DFT results

* TiSnS2Se2 (space group P3m1): PBE+D3(BJ) theoretical density 4.848 g/cc, mean nearest-neighbour (NN) spacing 2.547 Å, lattice constant a 3.607 Å, cell parameter along the c axis 11.81 Å, average Ti-site bond length (6 nearest neighbors) 2.518 Å
* RePd₉ (space group P6̄m2, hexagonal): DFT-LDA theoretical density 13.34 g/cc, mean nearest-neighbour (NN) spacing 2.695 Å, lattice constant a 2.714 Å, cell parameter along the c axis 22.33 Å, average Pd-site bond length (12 nearest neighbors) 2.725 Å